1. MgZn5Sc3As6 (R3): DFT-HSE06 calculated energy band gap 0.00 eV
2. orthorhombic Sr₂CdSb₂ (Cmc2₁, #36), (100) surface plane, film 7.1 angstroms in thickness: DFT-HSE06 calculated energy band gap 0.87 eV
3. orthorhombic TlGaO₂ (Ima2, #46), (010) surface plane, film 12.0 angstroms in thickness: HISS calculated energy band gap 3.39 eV
4. tetragonal ordered W₀.₅Mo₀.₅Pd₂ (P4/mmm, #123), (110) surface plane, film 7.7 angstroms in thickness: r²SCAN+SOC calculated energy band gap 0.00 eV
5. rhombohedral MnPt₃O₈ (R3̄m, #166), 2D sheet, 1-layer: HSEsol (remark: not the ground state) calculated energy band gap 2.82 eV
6. orthorhombic Ge₉C (Imm2, #44), (100) surface plane, film 7.7 angstroms in thickness: r²SCAN+D3(BJ) (remark: doubtful: the gap is so narrow that the bands may be crossed or inverted) calculated energy band gap 0.10 eV
7. orthorhombic LaScLu₂S₆ (Pmn2₁, #31): DFT-HSE06 calculated energy band gap 3.00 eV
8. tetragonal NbAu₂Zn₃ (P4/mmm, #123), (101) surface plane, film 8.3 angstroms in thickness: DFT-HSE06 calculated energy band gap 0.00 eV
9. cubic BaAuGa (P2₁3, #198): DFT-r2SCAN calculated energy band gap 0.00 eV
10. monoclinic ordered Cd₀.₅Hg₀.₅Se (C2/c, #15): DFT (LDA) calculated energy band gap 0.83 eV
11. orthorhombic HgS (Cmc2₁, #36): N12-SX calculated energy band gap 0.49 eV [measured: HgS (P3121): band gap = 2.1 eV (red form)]
12. Bi2AsTe (R-3m), (10-10) surface, 3.9 Å film: DFT (LDA) calculated energy band gap 0.00 eV
13. MgAg3Ga3 (R-3m): DFT-PBEsol calculated energy band gap 0.00 eV
14. orthorhombic Y₃Zn₂Al₃ (Cmcm, #63), (010) surface plane, film 10.5 angstroms in thickness: DFT-HSE06 calculated energy band gap 0.00 eV
15. orthorhombic Ce₂Ni₂Sn (Immm, #71), (010) surface plane, film 11.5 angstroms in thickness: DFT-PBEsol calculated energy band gap 0.00 eV
16. tetragonal Sn₃Te (P4/mmm, #123), (110) surface plane, film 12.3 angstroms in thickness: DFT-HSE06 calculated energy band gap 0.00 eV
17. monoclinic Hf₆Ta₂Si₂GeC (C2, #5): DFT-HSE06 calculated energy band gap 0.00 eV
18. rhombohedral Nb₂W₂O₁₁ (R3̄m, #166), 2D sheet, 1-layer: r²SCAN+rVV10 calculated energy band gap 2.85 eV
19. CrPd4Au4 (I4/mmm), (100) surface, 8.4 Å film: HSEsol (remark: not the ground state) calculated energy band gap 0.00 eV
20. monoclinic ordered Sc₀.₇₅Ga₀.₂₅N (C2/m, #12): optB88-vdW calculated energy band gap 0.60 eV
21. monoclinic Y₄CoAg (C2/c, #15), (001) surface plane, film 11.6 angstroms in thickness: DFT-HSE06 calculated energy band gap 0.00 eV
22. hexagonal YAlSi (P6̄2m, #189), (101̄0) surface plane, film 6.0 angstroms in thickness: DFT-HSE06 calculated energy band gap 0.00 eV
23. tetragonal HoCo₂Si₂ (I4/mmm, #139): DFT-r2SCAN calculated energy band gap 0.00 eV
24. TiPdNiAl (F-43m), (110) surface, 8.5 Å film: DFT-HSE06 calculated energy band gap 0.00 eV